Q: What does r2SCAN meta-GGA give for the (110) face of lead indium oxide PbIn2O5 [Cmcm]?
A: The ionisation energy is 6.64 eV.